Simulation summary

| Compound | System | Method | Remark | Result |
|---|---|---|---|---|
| amorphous Nb53La47 oxide | - | r²SCAN+rVV10 | a learned potential made the glass | electronic dielectric constant 4.36; static dielectric constant 22.8 |
| melt-quenched amorphous Ta2O5 | Hf_Ta, mean over sites | DFT (r2SCAN) | the same calculation in HSE06 failed its lab check; a learned potential made the glass | transition level above valence band (0/-1) 0.23 eV; transition level above valence band (-1/-2) 3.81 eV |
| melt-quenched amorphous Ti–La–O (31.1 at.% Ti, 2.7 at.% La and 66.2 at.% O) | - | r²SCAN+rVV10 | a learned potential made the glass; this method failed its lab check; its conductivities tend to be low | Allen-Feldman thermal conductivity (600 K) 1.36 W/(m K) |
| amorphous Al2O3 | interstitial N, mean over sites | hybrid DFT (HSE06) | this method failed its lab check; a learned potential made the glass | transition level above valence band (-2/-3) 3.55 eV; transition level below conduction band (-2/-3) 1.91 eV; transition level above valence band (0/-2) 3.04 eV; transition level below conduction band (0/-2) 2.43 eV; transition level above valence band (-1/-3) 3.41 eV; transition level below conduction band (-1/-3) 2.05 eV |